formula, system, method, remark, result
Cl diffusion along the coincidence interface of Cu(111) with Al-terminated α-Al2O3(0001), "matched at 13:4 surface cells, rotated by 13.9°, Al2O3 strained by -4.2% and -4.2%", PBEsol, the same calculation in r2SCAN missed its lab check; an idealized interface; the cell's two interfaces act on each other across the thin layer, energy of substitutional Cl relative to the lowest-energy Cl configuration there 0.32 eV
diffusive transport of chlorine along the Σ5[001](310) symmetric tilt GB in tungsten (bcc), -, PBEsol, the same calculation in r2SCAN missed its lab check, energy of substitutional Cl relative to the lowest-energy Cl configuration there 0.00 eV; ΔE of the Cl interstitial or interstitialcy vs. the most stable Cl configuration there 0.13 eV